{"formula": "gas-phase dissociative electron attachment e⁻ + Hdmamp → CH3C(CH2)(CH3)OH⁻ + NMe2", "case": "parent molecule: 1-dimethylamino-2-methyl-2-propanol", "xc": "r²SCAN-D4//ωB97X-D3(BJ)", "remark": "not checked against measurements", "thermochemical threshold energy at 0 K [eV]": 2.49}
{"formula": "gaseous IrOCl", "case": "name: chlorooxoiridium", "xc": "binary-encounter-Bethe (BEB) theory on Hartree-Fock orbitals with an ωB97M-V threshold", "remark": "not checked against measurements; Hartree-Fock's electronic state may differ from DFT's", "total electron-impact ionization cross section at 12 eV [Å²]": 0.199, "total electron-impact ionization cross section at 15 eV [Å²]": 0.843, "total electron-impact ionization cross section at 20 eV [Å²]": 2.76, "total electron-impact ionization cross section at 30 eV [Å²]": 5.59, "total electron-impact ionization cross section at 50 eV [Å²]": 8.07, "total electron-impact ionization cross section at 70 eV [Å²]": 8.74}